First-principles data

Formula & Case & Functional & Remark & Result \\
\hline
amorphous Ga-Zn oxide (Ga:Zn = 2:1) & O atom (neighbours Ga at 1.88 Å (which has 4 O), Ga at 1.91 Å (4 O), Zn at 1.93 Å (3 O); 2.98 Å from the defect) at an O vacancy (charge +2; the missing O was bonded to 2 Ga and 1 Zn; nearest metals Zn at 2.6 Å, Zn at 3.0 Å, Ga at 3.1 Å, Ga at 3.2 Å and Ga at 3.6 Å), 1 eV broadening, energy scale calibrated to ZnO's measured peak & r2SCAN with half a core hole & such values missed their lab check; a learned potential made the glass & O K-edge absorption threshold (taken at a cross-section of 0.25 Mb) 532.73 eV; spectral centroid E$_c$ of the oxygen K-edge absorption in the range 528 to 548 eV 538.86 eV; location of the 1st of 3 maxima in the O K-edge absorption cross-section 534.4 eV; energy of the 2nd of 3 maxima in the oxygen K-edge X-ray absorption spectrum 537.7 eV; hν at O K-edge XAS peak 3 of 3 541.9 eV \\
low-density amorphous structure of InGaZnO$_4$ at 5.24 grams per cubic centimetre & O atom (neighbours Ga at 1.85 Å (which has 4 O), Zn at 2.10 Å (4 O), In at 2.22 Å (5 O), In at 2.25 Å (5 O)), undefected host, quenched structure no. 7, broadening width 1 eV, energies corrected to reproduce the experimental peak in ZnO & LAK with a full core hole on r2SCAN geometries & such values missed their lab check; a learned potential made the glass & O K-edge absorption threshold (taken at a cross-section of 0.25 Mb) 532.02 eV; spectral centroid E$_c$ of the oxygen K-edge absorption in the range 528 to 548 eV 538.46 eV; location of the 1st of 4 maxima in the O K-edge absorption cross-section 533.7 eV; energy of the 2nd of 4 maxima in the oxygen K-edge X-ray absorption spectrum 537.1 eV; hν at O K-edge XAS peak 3 of 4 539.2 eV; photon energy of the 4th of 4 absorption maxima at the oxygen K edge 541.5 eV \\
amorphous In-Zn oxide (In:Zn = 1:1) & O atom (neighbours Zn at 1.98 Å (which has 4 O), In at 2.15 Å (5 O), In at 2.16 Å (5 O), Zn at 2.20 Å (5 O)), defect-free, quenched sample 6, 1 eV broadening, energy scale calibrated to ZnO's measured peak & r2SCAN with a full core hole & such values missed their lab check; a learned potential made the glass & O K-edge absorption threshold (taken at a cross-section of 0.25 Mb) 531.22 eV; spectral centroid E$_c$ of the oxygen K-edge absorption in the range 528 to 548 eV 538.29 eV; location of the 1st of 2 maxima in the O K-edge absorption cross-section 534.6 eV; energy of the 2nd of 2 maxima in the oxygen K-edge X-ray absorption spectrum 537.1 eV \\
amorphous Ga-Zn oxide (Ga:Zn = 1:5) & O atom (neighbours Ga at 1.86 Å (which has 4 O), Zn at 2.02 Å (4 O), Zn at 2.11 Å (4 O), Zn at 2.14 Å (4 O)), defect-free, quenched sample 6, 1 eV broadening, energy scale calibrated to ZnO's measured peak & r2SCAN with a full core hole & such values missed their lab check; a learned potential made the glass & O K-edge absorption threshold (taken at a cross-section of 0.25 Mb) 532.47 eV; spectral centroid E$_c$ of the oxygen K-edge absorption in the range 528 to 548 eV 538.34 eV; location of the 1st of 2 maxima in the O K-edge absorption cross-section 534.7 eV; energy of the 2nd of 2 maxima in the oxygen K-edge X-ray absorption spectrum 545.3 eV \\
a-GaZnO (Ga:Zn = 5:1) & O atom (neighbours Ga at 1.91 Å (which has 4 O), Ga at 1.92 Å (4 O), Ga at 1.95 Å (5 O); 1.63 Å from the defect) at an O vacancy (charge +2; the missing O was bonded to 2 Ga and 1 Zn; nearest metals Ga at 1.8 Å, Zn at 2.4 Å, Ga at 2.5 Å, Ga at 3.2 Å and Ga at 3.5 Å), 1 eV smearing, energy calibration from the experimental ZnO peak position & LAK with a full core hole on r2SCAN geometries & such values missed their lab check; a learned potential made the glass & O K-edge absorption threshold (taken at a cross-section of 0.25 Mb) 532.41 eV; spectral centroid E$_c$ of the oxygen K-edge absorption in the range 528 to 548 eV 538.69 eV; location of the 1st of 3 maxima in the O K-edge absorption cross-section 533.9 eV; energy of the 2nd of 3 maxima in the oxygen K-edge X-ray absorption spectrum 537.0 eV; hν at O K-edge XAS peak 3 of 3 540.4 eV \\
amorphous In-Ga oxide (In:Ga = 1:5) & O atom (neighbours Ga at 1.87 Å (which has 4 O), Ga at 1.89 Å (5 O), Ga at 1.99 Å (5 O)), defect-free, quenched sample 5, 1 eV broadening, energy scale calibrated to ZnO's measured peak & r2SCAN with a full core hole & such values missed their lab check; a learned potential made the glass & O K-edge absorption threshold (taken at a cross-section of 0.25 Mb) 532.60 eV; spectral centroid E$_c$ of the oxygen K-edge absorption in the range 528 to 548 eV 539.14 eV; location of the 1st of 3 maxima in the O K-edge absorption cross-section 534.4 eV; energy of the 2nd of 3 maxima in the oxygen K-edge X-ray absorption spectrum 539.4 eV; hν at O K-edge XAS peak 3 of 3 545.3 eV \\
a-InGaZnO (In:Ga:Zn = 1:2:1) & O atom (neighbours Ga at 1.81 Å (which has 4 O), Zn at 1.83 Å (3 O), Zn at 1.96 Å (4 O); 2.87 Å from the defect) at an O vacancy (charge +2; the missing O was bonded to 1 In, 1 Ga and 1 Zn; nearest metals Zn at 2.4 Å, Ga at 2.8 Å, In at 2.9 Å, Ga at 3.1 Å and Ga at 3.2 Å), 1 eV smearing, energy calibration from the experimental ZnO peak position & r2SCAN with half a core hole & such values missed their lab check; a learned potential made the glass & O K-edge absorption threshold (taken at a cross-section of 0.25 Mb) 531.99 eV; spectral centroid E$_c$ of the oxygen K-edge absorption in the range 528 to 548 eV 538.80 eV; location of the 1st of 3 maxima in the O K-edge absorption cross-section 535.4 eV; energy of the 2nd of 3 maxima in the oxygen K-edge X-ray absorption spectrum 538.4 eV; hν at O K-edge XAS peak 3 of 3 543.5 eV \\
a-InGaZnO (In:Ga:Zn = 3:1:1) & O atom (of a hydroxyl; neighbours Ga at 1.93 Å (which has 5 O), Ga at 2.11 Å (6 O), In at 2.62 Å (6 O); H at 0.982 Å; 0.98 Å from the defect) at interstitial H (charge +1; as a hydroxyl; nearest metals Ga at 2.4 Å, In at 2.6 Å, Ga at 2.6 Å, In at 2.9 Å and In at 2.9 Å), 1 eV smearing, energy calibration from the experimental ZnO peak position & LAK with a full core hole on r2SCAN geometries & such values missed their lab check; a learned potential made the glass & O K-edge absorption threshold (taken at a cross-section of 0.25 Mb) 533.84 eV; spectral centroid E$_c$ of the oxygen K-edge absorption in the range 528 to 548 eV 539.44 eV; location of the 1st of 2 maxima in the O K-edge absorption cross-section 537.3 eV; energy of the 2nd of 2 maxima in the oxygen K-edge X-ray absorption spectrum 543.7 eV \\
a-InGaZnO (In:Ga:Zn = 2:1:3) & O atom (neighbours Zn at 1.95 Å (which has 4 O), Zn at 1.99 Å (4 O), Zn at 2.08 Å (4 O), In at 2.27 Å (6 O)), undefected host, quenched structure no. 1, broadening width 1 eV, energies corrected to reproduce the experimental peak in ZnO & r2SCAN with half a core hole & such values missed their lab check; a learned potential made the glass & O K-edge absorption threshold (taken at a cross-section of 0.25 Mb) 531.51 eV; spectral centroid E$_c$ of the oxygen K-edge absorption in the range 528 to 548 eV 538.50 eV; location of the 1st of 3 maxima in the O K-edge absorption cross-section 533.3 eV; energy of the 2nd of 3 maxima in the oxygen K-edge X-ray absorption spectrum 536.9 eV; hν at O K-edge XAS peak 3 of 3 540.4 eV \\
a-InZnO (In:Zn = 1:5) & O atom (of a hydroxyl; neighbours Zn at 2.04 Å (which has 4 O), Zn at 2.13 Å (4 O), Zn at 2.17 Å (5 O); H at 0.975 Å; 0.97 Å from the defect) at interstitial H (charge +1; as a hydroxyl; nearest metals Zn at 2.4 Å, Zn at 2.4 Å, Zn at 2.5 Å, Zn at 2.8 Å and Zn at 2.8 Å), 1 eV smearing, energy calibration from the experimental ZnO peak position & r2SCAN with a full core hole & such values missed their lab check; a learned potential made the glass & O K-edge absorption threshold (taken at a cross-section of 0.25 Mb) 533.38 eV; spectral centroid E$_c$ of the oxygen K-edge absorption in the range 528 to 548 eV 539.10 eV; location of the 1st of 3 maxima in the O K-edge absorption cross-section 536.1 eV; energy of the 2nd of 3 maxima in the oxygen K-edge X-ray absorption spectrum 538.6 eV; hν at O K-edge XAS peak 3 of 3 542.3 eV \\
a-InZnO (In:Zn = 1:2) & O atom (neighbours Zn at 1.94 Å (which has 4 O), Zn at 1.95 Å (4 O), Zn at 1.96 Å (4 O), In at 2.12 Å (6 O)), undefected host, quenched structure no. 1, broadening width 1 eV, energies corrected to reproduce the experimental peak in ZnO & r2SCAN with a full core hole & such values missed their lab check; a learned potential made the glass & O K-edge absorption threshold (taken at a cross-section of 0.25 Mb) 532.17 eV; spectral centroid E$_c$ of the oxygen K-edge absorption in the range 528 to 548 eV 539.02 eV; location of the 1st of 3 maxima in the O K-edge absorption cross-section 534.1 eV; energy of the 2nd of 3 maxima in the oxygen K-edge X-ray absorption spectrum 539.4 eV; hν at O K-edge XAS peak 3 of 3 545.7 eV \\
amorphous In-Ga-Zn oxide (In:Ga:Zn = 1:4:1) & O atom (neighbours Ga at 1.84 Å (which has 4 O), Zn at 2.04 Å (5 O), Ga at 2.18 Å (5 O), In at 2.27 Å (6 O)), defect-free, quenched sample 5, 1 eV broadening, energy scale calibrated to ZnO's measured peak & r2SCAN with a full core hole & such values missed their lab check; a learned potential made the glass & O K-edge absorption threshold (taken at a cross-section of 0.25 Mb) 532.35 eV; spectral centroid E$_c$ of the oxygen K-edge absorption in the range 528 to 548 eV 538.36 eV; location of the 1st of 2 maxima in the O K-edge absorption cross-section 534.1 eV; energy of the 2nd of 2 maxima in the oxygen K-edge X-ray absorption spectrum 538.4 eV \\
a-InGaZnO (In:Ga:Zn = 1:1:2) & mean spectrum of 8 random O atoms, undefected host, quenched structure no. 5, broadening width 1 eV, energies corrected to reproduce the experimental peak in ZnO & r2SCAN with half a core hole & such values missed their lab check; a learned potential made the glass & O K-edge absorption threshold (taken at a cross-section of 0.25 Mb) 532.20 eV; spectral centroid E$_c$ of the oxygen K-edge absorption in the range 528 to 548 eV 538.83 eV; photon energy hν of the single maximum in the O K-edge photoabsorption cross-section 537.3 eV \\
a-GaZnO (Ga:Zn = 1:1) & O atom (neighbours Ga at 1.92 Å (which has 4 O), Ga at 1.94 Å (4 O), Ga at 2.02 Å (4 O), Zn at 2.05 Å (4 O); 3.96 Å from the defect) at an O vacancy (charge +2; the missing O was bonded to 2 Ga and 1 Zn; nearest metals Ga at 2.0 Å, Ga at 2.1 Å, Zn at 2.5 Å, Ga at 3.3 Å and Ga at 3.4 Å), 1 eV smearing, energy calibration from the experimental ZnO peak position & r2SCAN with a full core hole & such values missed their lab check; a learned potential made the glass & O K-edge absorption threshold (taken at a cross-section of 0.25 Mb) 533.20 eV; spectral centroid E$_c$ of the oxygen K-edge absorption in the range 528 to 548 eV 538.78 eV; location of the 1st of 2 maxima in the O K-edge absorption cross-section 535.5 eV; energy of the 2nd of 2 maxima in the oxygen K-edge X-ray absorption spectrum 538.1 eV \\
a-InGaO (In:Ga = 1:2) & O atom (neighbours Ga at 1.93 Å (which has 4 O), In at 2.17 Å (5 O), In at 2.25 Å (5 O), In at 2.37 Å (6 O)), undefected host, quenched structure no. 4, broadening width 1 eV, energies corrected to reproduce the experimental peak in ZnO & r2SCAN with half a core hole & such values missed their lab check; a learned potential made the glass & O K-edge absorption threshold (taken at a cross-section of 0.25 Mb) 532.08 eV; spectral centroid E$_c$ of the oxygen K-edge absorption in the range 528 to 548 eV 538.31 eV; location of the 1st of 2 maxima in the O K-edge absorption cross-section 533.7 eV; energy of the 2nd of 2 maxima in the oxygen K-edge X-ray absorption spectrum 538.3 eV \\
a-InZnO (In:Zn = 2:1) & O atom (neighbours Zn at 1.98 Å (which has 4 O), In at 2.10 Å (6 O), Zn at 2.11 Å (5 O), In at 2.15 Å (7 O)), undefected host, quenched structure no. 4, broadening width 1 eV, energies corrected to reproduce the experimental peak in ZnO & r2SCAN with a full core hole & such values missed their lab check; a learned potential made the glass & O K-edge absorption threshold (taken at a cross-section of 0.25 Mb) 531.79 eV; spectral centroid E$_c$ of the oxygen K-edge absorption in the range 528 to 548 eV 538.82 eV; location of the 1st of 3 maxima in the O K-edge absorption cross-section 533.8 eV; energy of the 2nd of 3 maxima in the oxygen K-edge X-ray absorption spectrum 537.9 eV; hν at O K-edge XAS peak 3 of 3 544.0 eV \\
amorphous In-Ga oxide (In:Ga = 1:1) & O atom (neighbours Ga at 1.86 Å (which has 5 O), In at 2.09 Å (5 O), In at 2.19 Å (6 O)), defect-free, quenched sample 5, 1 eV broadening, energy scale calibrated to ZnO's measured peak & r2SCAN with a full core hole & such values missed their lab check; a learned potential made the glass & O K-edge absorption threshold (taken at a cross-section of 0.25 Mb) 531.62 eV; spectral centroid E$_c$ of the oxygen K-edge absorption in the range 528 to 548 eV 538.58 eV; location of the 1st of 3 maxima in the O K-edge absorption cross-section 533.5 eV; energy of the 2nd of 3 maxima in the oxygen K-edge X-ray absorption spectrum 536.0 eV; hν at O K-edge XAS peak 3 of 3 538.0 eV \\
a-InGaZnO (In:Ga:Zn = 1:3:2) & O atom (neighbours Ga at 1.93 Å (which has 5 O), Ga at 1.94 Å (5 O), Zn at 2.04 Å (5 O), In at 2.16 Å (5 O)), undefected host, quenched structure no. 7, broadening width 1 eV, energies corrected to reproduce the experimental peak in ZnO & r2SCAN with a full core hole & such values missed their lab check; a learned potential made the glass & O K-edge absorption threshold (taken at a cross-section of 0.25 Mb) 532.61 eV; spectral centroid E$_c$ of the oxygen K-edge absorption in the range 528 to 548 eV 538.97 eV; location of the 1st of 3 maxima in the O K-edge absorption cross-section 535.0 eV; energy of the 2nd of 3 maxima in the oxygen K-edge X-ray absorption spectrum 540.0 eV; hν at O K-edge XAS peak 3 of 3 542.6 eV \\
amorphous In-Ga-Zn oxide (In:Ga:Zn = 2:3:1) & O atom (neighbours Ga at 1.84 Å (which has 4 O), Ga at 1.89 Å (5 O), Zn at 1.94 Å (4 O)), defect-free, quenched sample 3, 1 eV broadening, energy scale calibrated to ZnO's measured peak & LAK with a full core hole on r2SCAN geometries & such values missed their lab check; a learned potential made the glass & O K-edge absorption threshold (taken at a cross-section of 0.25 Mb) 532.59 eV; spectral centroid E$_c$ of the oxygen K-edge absorption in the range 528 to 548 eV 538.77 eV; location of the 1st of 2 maxima in the O K-edge absorption cross-section 535.4 eV; energy of the 2nd of 2 maxima in the oxygen K-edge X-ray absorption spectrum 546.4 eV \\
a-InGaZnO (In:Ga:Zn = 5:1:6) & O atom (neighbours Zn at 1.94 Å (which has 4 O), Zn at 1.96 Å (4 O), Zn at 1.99 Å (4 O), Zn at 2.00 Å (4 O)), undefected host, quenched structure no. 6, broadening width 1 eV, energies corrected to reproduce the experimental peak in ZnO & LAK with a full core hole on r2SCAN geometries & such values missed their lab check; a learned potential made the glass & O K-edge absorption threshold (taken at a cross-section of 0.25 Mb) 532.13 eV; spectral centroid E$_c$ of the oxygen K-edge absorption in the range 528 to 548 eV 538.45 eV; location of the 1st of 3 maxima in the O K-edge absorption cross-section 534.9 eV; energy of the 2nd of 3 maxima in the oxygen K-edge X-ray absorption spectrum 537.3 eV; hν at O K-edge XAS peak 3 of 3 541.5 eV \\
non-crystalline Ga$_2$O$_3$ & random O atom, pristine structure & r2SCAN with a full core hole & such values missed their lab check; a learned potential made the glass & ⟨E$_{onset}$⟩ of the O K edge (mean of 64 sites, σ$_{abs}$ = 0.25 Mb, broadening 1 eV, aligned to exp. ZnO peak) 532.81 eV; O K-edge onset (σ = 0.25 Mb, 1 eV broadening, calibrated to expt. ZnO peak, min. of 64 sites) 531.68 eV; photon energy at which the O K-edge absorption cross-section rises to 0.25 Mb (highest of 64 sites, 1 eV broadening, calibrated on the experimental ZnO peak) 533.82 eV; variability (1 SD) of the O K-edge absorption threshold across 64 sites 0.42 eV; ⟨E$_{onset}$⟩ of the O K edge (mean of 3 sites coordinated to 2 Ga, σ$_{abs}$ = 0.25 Mb, broadening 1 eV, aligned to exp. ZnO peak) 531.86 eV; ⟨E$_{onset}$⟩ of the O K edge (mean of 56 sites coordinated to 3 Ga, σ$_{abs}$ = 0.25 Mb, broadening 1 eV, aligned to exp. ZnO peak) 532.86 eV \\
a-InGaZnO (In:Ga:Zn = 1:3:6) & O atom (neighbours Ga at 1.84 Å (which has 4 O), Ga at 1.89 Å (4 O), Zn at 2.01 Å (5 O)), undefected host, quenched structure no. 5, broadening width 1 eV, energies corrected to reproduce the experimental peak in ZnO & r2SCAN with a full core hole & such values missed their lab check; a learned potential made the glass & O K-edge absorption threshold (taken at a cross-section of 0.25 Mb) 532.24 eV; spectral centroid E$_c$ of the oxygen K-edge absorption in the range 528 to 548 eV 538.56 eV; location of the 1st of 2 maxima in the O K-edge absorption cross-section 537.9 eV; energy of the 2nd of 2 maxima in the oxygen K-edge X-ray absorption spectrum 542.1 eV \\
a-InZnO (In:Zn = 5:1) & O atom (neighbours Zn at 1.93 Å (which has 4 O), In at 2.12 Å (6 O), In at 2.15 Å (6 O), Zn at 2.16 Å (5 O)), undefected host, quenched structure no. 7, broadening width 1 eV, energies corrected to reproduce the experimental peak in ZnO & r2SCAN with half a core hole & such values missed their lab check; a learned potential made the glass & O K-edge absorption threshold (taken at a cross-section of 0.25 Mb) 531.65 eV; spectral centroid E$_c$ of the oxygen K-edge absorption in the range 528 to 548 eV 538.71 eV; location of the 1st of 3 maxima in the O K-edge absorption cross-section 533.4 eV; energy of the 2nd of 3 maxima in the oxygen K-edge X-ray absorption spectrum 534.7 eV; hν at O K-edge XAS peak 3 of 3 539.4 eV \\
a-InGaZnO (In:Ga:Zn = 3:2:1) & O atom (neighbours Ga at 1.84 Å (which has 4 O), Ga at 2.00 Å (5 O), Zn at 2.05 Å (4 O), Zn at 2.18 Å (5 O)), undefected host, quenched structure no. 7, broadening width 1 eV, energies corrected to reproduce the experimental peak in ZnO & r2SCAN with half a core hole & such values missed their lab check; a learned potential made the glass & O K-edge absorption threshold (taken at a cross-section of 0.25 Mb) 532.67 eV; spectral centroid E$_c$ of the oxygen K-edge absorption in the range 528 to 548 eV 539.22 eV; location of the 1st of 2 maxima in the O K-edge absorption cross-section 535.4 eV; energy of the 2nd of 2 maxima in the oxygen K-edge X-ray absorption spectrum 538.5 eV \\
amorphous In-Ga-Zn oxide (In:Ga:Zn = 4:1:1) & O atom (of a hydroxyl; neighbours In at 2.09 Å (which has 5 O), In at 2.28 Å (6 O), In at 2.41 Å (6 O); H at 0.972 Å; 0.97 Å from the defect) at interstitial H (charge +1; as a hydroxyl; nearest metals In at 2.5 Å, In at 2.5 Å, In at 2.8 Å, In at 3.0 Å and In at 3.3 Å), 1 eV broadening, energy scale calibrated to ZnO's measured peak & LAK with a full core hole on r2SCAN geometries & such values missed their lab check; a learned potential made the glass & O K-edge absorption threshold (taken at a cross-section of 0.25 Mb) 533.15 eV; spectral centroid E$_c$ of the oxygen K-edge absorption in the range 528 to 548 eV 539.29 eV; location of the 1st of 2 maxima in the O K-edge absorption cross-section 535.6 eV; energy of the 2nd of 2 maxima in the oxygen K-edge X-ray absorption spectrum 540.8 eV \\
a-GaZnO (Ga:Zn = 1:2) & O atom (neighbours Ga at 1.83 Å (which has 4 O), Ga at 1.99 Å (5 O), Zn at 2.05 Å (4 O), Zn at 2.43 Å (5 O)), undefected host, quenched structure no. 6, broadening width 1 eV, energies corrected to reproduce the experimental peak in ZnO & r2SCAN with a full core hole & such values missed their lab check; a learned potential made the glass & O K-edge absorption threshold (taken at a cross-section of 0.25 Mb) 532.08 eV; spectral centroid E$_c$ of the oxygen K-edge absorption in the range 528 to 548 eV 538.65 eV; location of the 1st of 2 maxima in the O K-edge absorption cross-section 535.4 eV; energy of the 2nd of 2 maxima in the oxygen K-edge X-ray absorption spectrum 542.2 eV \\
a-InGaZnO (In:Ga:Zn = 2:1:2) & O atom (neighbours Ga at 1.83 Å (which has 4 O), Zn at 1.98 Å (4 O), In at 2.25 Å (5 O)), undefected host, quenched structure no. 7, broadening width 1 eV, energies corrected to reproduce the experimental peak in ZnO & r2SCAN with a full core hole & such values missed their lab check; a learned potential made the glass & O K-edge absorption threshold (taken at a cross-section of 0.25 Mb) 531.61 eV; spectral centroid E$_c$ of the oxygen K-edge absorption in the range 528 to 548 eV 538.05 eV; location of the 1st of 3 maxima in the O K-edge absorption cross-section 533.4 eV; energy of the 2nd of 3 maxima in the oxygen K-edge X-ray absorption spectrum 535.4 eV; hν at O K-edge XAS peak 3 of 3 541.1 eV \\